First-principles data

Crystal & Space group & System & Functional & Result \\
\hline
niobium nitride (Nb$_{2}$N) & P-31m, #162 & vacancy-mediated K diffusion, substitutional on the Nb site, paired with V_Nb & DFT-r2SCAN & Bader charge of K (at the transition state) 0.55 e; magnetic moment of K (at the transition state) 0 μB; relaxation volume (at the transition state) 7.0 Å³; shortest K-N distance (at the transition state) 2.35 Å; shortest K-Nb distance (at the transition state) 2.98 Å \\
niobium carbide (NbC) & Fm-3m, #225 & vacancy-mediated K diffusion, substitutional on the Nb site, paired with V_Nb & DFT-r2SCAN & Bader charge of K (at the transition state) 0.59 e; magnetic moment of K (at the transition state) 0 μB; relaxation volume (at the transition state) 7.5 Å³; shortest K-C distance (at the transition state) 2.44 Å; shortest K-Nb distance (at the transition state) 2.85 Å \\